According to HSE06, a pair made of iron replacing gallium and a fluorine interstitial in gallium nitride GaN (charge -1, spin 5/2, about Cs symmetry, nucleus: N with 3 Ga at 1.94 to 1.95 Å and 1 Fe at 1.98 Å, 1.98 Å from the atom with the most spin) has a principal component of A(¹⁴N) with the smallest absolute value of 3.64 MHz, an intermediate-magnitude principal value of the ¹⁴N hyperfine tensor of 3.75 MHz, a largest-magnitude principal value of the ¹⁴N hyperfine tensor of 5.80 MHz and a core-polarization contribution to the ¹⁴N isotropic hyperfine coupling constant of -1.13 MHz.

According to HSE06, B on Al's site next to Mg on Al's site in wurtzite AlN (P63mc) (charge 0, spin 1/2, about Cs symmetry, nucleus: N with 4 Al at 1.88 to 1.89 Å, 2.9 Å from the atom with the most spin, mean of 2 alike) has a principal component of A(¹⁴N) with the smallest absolute value of 1.42 MHz, an intermediate-magnitude principal value of the ¹⁴N hyperfine tensor of 1.42 MHz, a largest-magnitude principal value of the ¹⁴N hyperfine tensor of 8.16 MHz and a core-polarization contribution to the ¹⁴N isotropic hyperfine coupling constant of -2.06 MHz.